formula, functional, remark, result
an O vacancy in amorphous InGaZnO4 of low density (5.24 g/cm³), DD-PBE0, a learned potential made the glass; not checked against measurements, "σ[ε(+2/0)], site-to-site 0.35 eV; σ of ε(+2/0) over sites, after any downhill hop at each charge 0.21 eV; σ[ε(+2/0)] over sites, both charges kept on one site 0.36 eV"
one N atom replacing one O atom in amorphous In-Ga oxide (In:Ga atomic ratio 1:2), DD-PBE0, "a learned potential made the glass; not checked against measurements, and a related check on crystals missed", "σ[ε(+1/-1)], site-to-site 0.21 eV; SD over sites of the (+1/-1) CTL above the VBM 0.23 eV"
interstitial O in amorphous In-Zn oxide (In:Zn = 2:1), DD-PBE0, "a learned potential made the glass; not checked against measurements, and a related check on crystals missed", "σ[ε(0/-2)], site-to-site 0.16 eV; SD over sites of the (0/-2) CTL above the VBM 0.16 eV"
Cl on O's site in amorphous In-Ga-Zn oxide (In:Ga:Zn = 1:2:1), HISS, "a learned potential made the glass; not checked against measurements; some of its traps are shallow in r2SCAN, and may ionise in a larger cell", "σ[ε(+1/-1)], site-to-site 0.39 eV"
O vacancy holding two H in amorphous In-Ga-Zn oxide (In:Ga:Zn = 3:1:1), HSE06 (relaxed in HSE06), a learned potential made the glass; not checked against measurements; the RPA puts such levels lower in energy, "σ[ε(+2/0)], site-to-site 0.29 eV; σ of ε(+2/0) over sites, after any downhill hop at each charge 0.36 eV"
"O-site vacancy in amorphous quaternary In–Ga–Zn–O, In:Ga:Zn = 3:1:2", r²SCAN, "a learned potential made the glass; not checked against measurements; the RPA puts such levels lower in energy; leaves out sites that trap nothing; some of its traps are shallow in r2SCAN, and may ionise in a larger cell", "σ[ε(+2/0)], site-to-site 0.29 eV; σ of ε(+2/0) over sites, after any downhill hop at each charge 0.29 eV; σ[ε(+2/0)] over sites, both charges kept on one site 0.33 eV"
oxygen interstitial in a-Ga2O3, HSE06 (relaxed in HSE06), "a learned potential made the glass; not checked against measurements, and a related check on crystals missed", "σ[ε(0/-2)], site-to-site 0.20 eV; σ[ε(0/-1)], site-to-site 0.25 eV; σ[ε(-1/-2)], site-to-site 0.29 eV; SD over sites of the (0/-2) CTL above the VBM 0.24 eV; SD over sites of the (0/-1) CTL above the VBM 0.26 eV; SD over sites of the (-1/-2) CTL above the VBM 0.33 eV"